[r²SCAN+rVV10] Cu2ZnSnTe2Se2 (C2), at T = 300 K: lattice thermal conductivity = 6.9 W/(m K), isotopically pure lattice thermal conductivity = 7.0 W/(m K), lattice thermal conductivity in 100 nm grains = 3.3 W/(m K), lattice thermal diffusivity = 4.4 mm²/s, isochoric heat capacity = 1.57 MJ/(m³ K), heat capacity weighted anharmonic linewidth percent of frequency = 1.9
[r²SCAN] RbDyO2 (R-3m), at T = 300 K: lattice thermal conductivity (a) = 9.8 W/(m K), lattice thermal conductivity (b) = 9.8 W/(m K), lattice thermal conductivity (c) = 4.3 W/(m K)
[r²SCAN+rVV10] CaSnS2F (P4/nmm), at T = 600 K (remark: metallic, and in good metals electrons carry most of the heat; the lattice part leaves out scattering by electrons, so may be too high): lattice thermal conductivity (a) = 2.9 W/(m K), lattice thermal conductivity (b) = 2.9 W/(m K)
[r²SCAN+U] Ba2NiO4 (I4/mmm), at T = 300 K (remark: metallic, and in good metals electrons carry most of the heat; the lattice part leaves out scattering by electrons, so may be too high): lattice thermal conductivity = 4.5 W/(m K), isotopically pure lattice thermal conductivity = 4.5 W/(m K), lattice thermal conductivity in 100 nm grains = 3.3 W/(m K), lattice thermal diffusivity = 1.8 mm²/s, isochoric heat capacity = 2.46 MJ/(m³ K), heat capacity weighted anharmonic linewidth percent of frequency = 2.8
[r²SCAN] alpha-terbium(III) sulfide, at T = 300 K: lattice thermal conductivity = 3.5 W/(m K), isotopically pure lattice thermal conductivity = 3.5 W/(m K), lattice thermal conductivity in 100 nm grains = 2.5 W/(m K), lattice thermal diffusivity = 2.0 mm²/s, isochoric heat capacity = 1.76 MJ/(m³ K), heat capacity weighted anharmonic linewidth percent of frequency = 1.8
[r²SCAN] MgTe2O5 (Pbcn), at T = 300 K: lattice thermal conductivity = 2.6 W/(m K), isotopically pure lattice thermal conductivity = 2.6 W/(m K), lattice thermal conductivity in 100 nm grains = 2.0 W/(m K), lattice thermal diffusivity = 1.2 mm²/s, isochoric heat capacity = 2.22 MJ/(m³ K), heat capacity weighted anharmonic linewidth percent of frequency = 2.8
[r²SCAN] FeIr3 (Pm-3m), at T = 600 K (remark: metallic, and in good metals electrons carry most of the heat; by PBEsol, their part is 37 W/(m K) at 300 K; the lattice part leaves out scattering by electrons, so may be too high): lattice thermal conductivity = 3.9 W/(m K), isotopically pure lattice thermal conductivity = 3.9 W/(m K), lattice thermal conductivity in 100 nm grains = 3.0 W/(m K), lattice thermal diffusivity = 1.3 mm²/s, isochoric heat capacity = 2.97 MJ/(m³ K), heat capacity weighted anharmonic linewidth percent of frequency = 3.5
[r²SCAN] SrCaO2 (R-3m), at 600 K: lattice thermal conductivity = 4.0 W/(m K), isotopically pure lattice thermal conductivity = 4.0 W/(m K), lattice thermal conductivity in 100 nm grains = 3.2 W/(m K), lattice thermal diffusivity = 1.6 mm²/s, isochoric heat capacity = 2.59 MJ/(m³ K), heat capacity weighted anharmonic linewidth percent of frequency = 5.8
[r²SCAN+rVV10] KLaSiSe4 (P2_1), at T = 600 K: lattice thermal conductivity (a) = 0.48 W/(m K), lattice thermal conductivity (b) = 0.46 W/(m K), lattice thermal conductivity (c) = 0.30 W/(m K)
[r²SCAN] Ca5Si2N6 (C2/c), at T = 300 K: lattice thermal conductivity = 2.3 W/(m K), isotopically pure lattice thermal conductivity = 2.4 W/(m K), lattice thermal conductivity in 100 nm grains = 2.1 W/(m K), lattice thermal diffusivity = 1.1 mm²/s, isochoric heat capacity = 2.16 MJ/(m³ K), heat capacity weighted anharmonic linewidth percent of frequency = 2.5
[r²SCAN+U+rVV10] MgNi3F8 (R-3m), at T = 600 K: lattice thermal conductivity = 6.1 W/(m K), isotopically pure lattice thermal conductivity = 6.1 W/(m K), lattice thermal conductivity in 100 nm grains = 5.2 W/(m K), lattice thermal diffusivity = 1.7 mm²/s, isochoric heat capacity = 3.52 MJ/(m³ K), heat capacity weighted anharmonic linewidth percent of frequency = 3.6
[r²SCAN+rVV10] HgCd2S3 (Cc), at 300 K: lattice thermal conductivity = 0.94 W/(m K), isotopically pure lattice thermal conductivity = 0.95 W/(m K), lattice thermal conductivity in 100 nm grains = 0.78 W/(m K), lattice thermal diffusivity = 0.61 mm²/s, isochoric heat capacity = 1.53 MJ/(m³ K), heat capacity weighted anharmonic linewidth percent of frequency = 3.6
[r²SCAN+rVV10] ScSbS3 (P2_1/m), at T = 600 K: lattice thermal conductivity = 2.6 W/(m K), isotopically pure lattice thermal conductivity = 2.6 W/(m K), lattice thermal conductivity in 100 nm grains = 1.9 W/(m K), lattice thermal diffusivity = 1.5 mm²/s, isochoric heat capacity = 1.74 MJ/(m³ K), heat capacity weighted anharmonic linewidth percent of frequency = 3.8
[r²SCAN] ZnP2S6 (C2/c), at T = 600 K: lattice thermal conductivity = 1.4 W/(m K), isotopically pure lattice thermal conductivity = 1.4 W/(m K), lattice thermal conductivity in 100 nm grains = 1.1 W/(m K), lattice thermal diffusivity = 0.76 mm²/s, isochoric heat capacity = 1.79 MJ/(m³ K), heat capacity weighted anharmonic linewidth percent of frequency = 5.6
[r²SCAN] MgGeAs2 (I-42d), at 300 K: lattice thermal conductivity (a) = 15 W/(m K), lattice thermal conductivity (b) = 15 W/(m K), lattice thermal conductivity (c) = 17 W/(m K)
[r²SCAN] germanium monoxide (P2_12_12_1), at T = 300 K: lattice thermal conductivity (a) = 2.7 W/(m K), lattice thermal conductivity (b) = 2.6 W/(m K), lattice thermal conductivity (c) = 2.6 W/(m K)
[r²SCAN] scandium(III) selenide (R-3), at T = 600 K: lattice thermal conductivity (a) = 2.4 W/(m K), lattice thermal conductivity (b) = 2.4 W/(m K), lattice thermal conductivity (c) = 1.7 W/(m K)
[r²SCAN+rVV10] Ba2MgSe3 (Pnma), at T = 300 K: lattice thermal conductivity = 1.8 W/(m K), isotopically pure lattice thermal conductivity = 1.9 W/(m K), lattice thermal conductivity in 100 nm grains = 1.4 W/(m K), lattice thermal diffusivity = 1.4 mm²/s, isochoric heat capacity = 1.30 MJ/(m³ K), heat capacity weighted anharmonic linewidth percent of frequency = 1.2
[r²SCAN+rVV10] lanthanum oxyiodide (P4/nmm), at T = 300 K: lattice thermal conductivity = 6.0 W/(m K), isotopically pure lattice thermal conductivity = 6.0 W/(m K), lattice thermal conductivity in 100 nm grains = 4.2 W/(m K), lattice thermal diffusivity = 4.2 mm²/s, isochoric heat capacity = 1.43 MJ/(m³ K), heat capacity weighted anharmonic linewidth percent of frequency = 1.5
[r²SCAN+U+rVV10] VBr3 (P-1), at 300 K: lattice thermal conductivity (a) = 3.0 W/(m K), lattice thermal conductivity (b) = 2.8 W/(m K), lattice thermal conductivity (c) = 1.2 W/(m K)
[r²SCAN] LiMgAlF6 (P321), at 300 K: lattice thermal conductivity = 5.8 W/(m K), isotopically pure lattice thermal conductivity = 5.8 W/(m K), lattice thermal conductivity in 100 nm grains = 4.5 W/(m K), lattice thermal diffusivity = 1.8 mm²/s, isochoric heat capacity = 3.23 MJ/(m³ K), heat capacity weighted anharmonic linewidth percent of frequency = 2.0
[r²SCAN] LaMg2VN4 (Pmn2_1), at T = 600 K: lattice thermal conductivity = 3.6 W/(m K), isotopically pure lattice thermal conductivity = 3.7 W/(m K), lattice thermal conductivity in 100 nm grains = 2.8 W/(m K), lattice thermal diffusivity = 1.3 mm²/s, isochoric heat capacity = 2.70 MJ/(m³ K), heat capacity weighted anharmonic linewidth percent of frequency = 2.9
[r²SCAN+U] vanadium(III) oxyfluoride (P2_1), at T = 600 K: lattice thermal conductivity (a) = 5.3 W/(m K), lattice thermal conductivity (b) = 5.7 W/(m K), lattice thermal conductivity (c) = 8.5 W/(m K)
[r²SCAN] titanium dioxide(B), at T = 300 K: lattice thermal conductivity (a) = 7.5 W/(m K), lattice thermal conductivity (b) = 10 W/(m K), lattice thermal conductivity (c) = 6.7 W/(m K) [observed: TiO2 (phase not stated): thermal conductivity 9 W/(m K) (in the basal plane, 273 K); TiO2 (rutile, P42/mnm): thermal conductivity 13 W/(m K) (along c, 273 K)]
[r²SCAN+rVV10] BiSbTe (Pnma), at T = 600 K: lattice thermal conductivity = 0.58 W/(m K), isotopically pure lattice thermal conductivity = 0.59 W/(m K), lattice thermal conductivity in 100 nm grains = 0.51 W/(m K), lattice thermal diffusivity = 0.47 mm²/s, isochoric heat capacity = 1.25 MJ/(m³ K), heat capacity weighted anharmonic linewidth percent of frequency = 6.0
[r²SCAN+rVV10] P-phase copper(I) tetrathiomolybdate, at T = 300 K: lattice thermal conductivity (a) = 10 W/(m K), lattice thermal conductivity (b) = 10 W/(m K), lattice thermal conductivity (c) = 1.7 W/(m K)
[r²SCAN] AgCu2MnS4 (I-42m), at T = 300 K (remark: metallic, and in good metals electrons carry most of the heat; the lattice part leaves out scattering by electrons, so may be too high): lattice thermal conductivity (a) = 1.7 W/(m K), lattice thermal conductivity (b) = 1.7 W/(m K), lattice thermal conductivity (c) = 1.1 W/(m K)
[r²SCAN] Ca3GeO (Pnma), at T = 300 K: lattice thermal conductivity (a) = 2.9 W/(m K), lattice thermal conductivity (b) = 2.6 W/(m K), lattice thermal conductivity (c) = 2.9 W/(m K)
[r²SCAN] FeAs4 (C2/m), at T = 600 K: lattice thermal conductivity (a) = 12 W/(m K), lattice thermal conductivity (b) = 13 W/(m K), lattice thermal conductivity (c) = 9.6 W/(m K)
[r²SCAN] Nd2Cu2O5 (Pbam), at T = 300 K: lattice thermal conductivity = 2.7 W/(m K), isotopically pure lattice thermal conductivity = 2.7 W/(m K), lattice thermal conductivity in 100 nm grains = 2.3 W/(m K), lattice thermal diffusivity = 0.94 mm²/s, isochoric heat capacity = 2.88 MJ/(m³ K), heat capacity weighted anharmonic linewidth percent of frequency = 4.5
[r²SCAN+rVV10] germanium phosphide (R3m), at T = 300 K: lattice thermal conductivity = 48 W/(m K), isotopically pure lattice thermal conductivity = 61 W/(m K), lattice thermal conductivity in 100 nm grains = 17 W/(m K), lattice thermal diffusivity = 29 mm²/s, isochoric heat capacity = 1.66 MJ/(m³ K), heat capacity weighted anharmonic linewidth percent of frequency = 0.30
[r²SCAN] kappa-Ga2O3 (Pna21), at 600 K: lattice thermal conductivity (a) = 2.4 W/(m K), lattice thermal conductivity (b) = 2.0 W/(m K), lattice thermal conductivity (c) = 1.6 W/(m K)